Simulation summary

Formula; Case; Functional; Remark; ν̃_harm [cm-1]
H/Si(100)-(2×1) at 1 ML coverage (one H on each dimerized Si); "band of the C-N stretch of N bonded to C and Mo (mixed with the rock of CH3 bonded to C; skeletal bend at C bonded to three C and N; the 2nd highest in wavenumber of 3 such; one mode per cell) at the reacting site after the step Si-H* + Mo(NtBu)2(NMe2)2 → Si-Mo(NtBu)2(NMe2)* + HNMe2, A_cell = 1.2 nm²"; PBEsol; the product may have lower forms; 1189